DFT results

formula  system  theory  remark  result
bare Cu(110) slab  reaction Ru(tmm)(CO)3 → Ru(tmm)(CO)2* + CO* (Ru(tmm)(CO)3 = tricarbonyl(trimethylenemethane)ruthenium), 1.08 nm² periodic slab model  r2SCAN+rVV10  -  Ru–C separation at the saddle point for the bond that breaks 2.78 Å; lower bound for the imaginary normal-mode frequency of the first-order saddle point 110 1/cm
bare W(110)  reaction Mo(C6H6)2 → C12H11Mo* + H* (by C-H scission) at a full inhibitor layer of butanethiol (bound by BuSH → C4H9S* + ½ H2; 6.1 per nm²), 1.48 nm² cell, gas at 10 Pa  transition-state theory on rev-vdW-DF2//r2SCAN+rVV10  not checked against measurements; from a constrained structure, not a true saddle; the inhibitors move aside, over an unknown barrier; with estimated vibrations  activation energy of the reaction from the adsorbed state, from the local Arrhenius slope at 250 °C 6.57 eV; log10(k/s⁻¹) from the adsorbed state at 250 °C -51.3
SiO<sub>2</sub> (amorphous, dried, strained exposed Si, 1.4 free OH/nm²)  HfCl4 adsorbed on a full inhibitor layer of (dimethylamino)trimethylsilane (bound by SiMe3(NMe2) → SiC3H9* + C2H6N*; 0.7 per nm²), 1.45 nm² periodic slab model  ωB97M-V//r2SCAN+rVV10  not checked against measurements; one patch of a glass that a learned potential made; the slab has a lower form  molecular adsorption energy (negative if bound) -1.06 eV
amorphous HfO<sub>2</sub> bearing 6.7 fluorine atoms per square nanometer  reaction [C4H9S]* + Ru(tmm)(CO)3 → [C4H9S]Ru(tmm)(CO)2* + CO (Ru(tmm)(CO)3 = tricarbonyl(trimethylenemethane)ruthenium) at a full inhibitor layer of butanethiol (bound by BuSH + F* → C4H9S* + HF; 4.2 per nm²), less one molecule per cell,, 1.19 nm² periodic slab model  r2SCAN+rVV10  an unconfirmed saddle; one patch of a glass that a learned potential made; the slab has a lower form  Ru–S distance of the forming or breaking bond in the activated complex 3.15 Å; Ru–C distance of the forming or breaking bond in the activated complex 2.78 Å
clean (100) surface of TiN  (1,3-cyclohexadiene)(p-cymene)ruthenium adsorbed on a full inhibitor layer of butanethiol (bound by BuSH → C4H9S* + ½ H2; 5.6 per nm²), less one molecule per cell,, 1.78 nm² periodic slab model  r2SCAN+rVV10  not checked against measurements; the reference layer relaxed to a lower form  molecular adsorption energy (negative if bound) -0.68 eV
bare Ru(0001) slab  tetrakis(dimethylamido)hafnium adsorbed on a full inhibitor layer of octylphosphonic acid (bound by OctPO3H2 → PC8H18O3* + ½ H2; 5.7 per nm²), less one molecule per cell,, 1.57 nm² periodic slab model  transition-state theory on optB88-vdW//r2SCAN+rVV10  not checked against measurements; the reference layer relaxed to a lower form; with estimated vibrations  log10(k<sub>des</sub>/s⁻¹) for molecular desorption at 150 °C 8.4; log10(k<sub>des</sub>/s⁻¹) for molecular desorption at 250 °C 10.4; log10(k<sub>des</sub>/s⁻¹) for molecular desorption at 350 °C 11.8